First-principles data

Within MPB, on r²SCAN with the gap of HSE06, AlBe2MgN3 (space group R3m) is found to have a shortest wavelength at which a waveguide's dispersion is anomalous of 496 nm.
Within MPB, on r²SCAN+rVV10 with the gap of HSE06, Be7MgTe8 (space group F-43m) is found to have a shortest wavelength at which a waveguide's dispersion is anomalous of 638 nm.